Simulation summary

crystal	space group	system	theory	remark	smallest-magnitude principal value of the ¹⁷⁷Hf hyperfine tensor [MHz]	intermediate-magnitude principal value of the ¹⁷⁷Hf hyperfine tensor [MHz]	¹⁷⁷Hf HFC principal value A_ii (greatest in magnitude) [MHz]
monoclinic HfO2	P21/c	carbon–nitrogen complex (C_O–N_O), charge 0, spin 1/2, on the O site with 4 Hf at a mean 2.20 Å and the O site with 3 Hf at a mean 2.08 Å, about C1 symmetry, nucleus: Hf with 6 O at 2.05 to 2.25 Å and 1 N at 2.55 Å, 3.87 Å from the atom with the most spin	HSE06 hybrid DFT	this charge is never the stable one; the isotropic part lacks core polarization	9.96	10.6	14.7